Computed values

With r2SCAN with HSE06 band edges, we obtain for the V_F defect in trigonal BaInGaF₆ [P3m1] (3d position, fractional coordinates 0.51, 0.49, 0.9, optimal growth conditions for forming this defect) a formation energy with Fermi level at valence band top (charge +1) of -0.79 eV, a formation energy with Fermi level at valence band top (charge 0) of 1.48 eV and a formation energy with Fermi level at valence band top (charge -1) of 4.02 eV.